Crystal, Space group, Functional, HSE06+SOC band gap [eV], "Signed inversion gap at the HSE06 level (positive if normal, negative if inverted) [eV]", HSE06 topologically non-trivial gap [eV]
mercuric telluride (HgTe), "P-3m1, No. 164", HSE06 with spin-orbit coupling, 0.00, 0.06, 0.00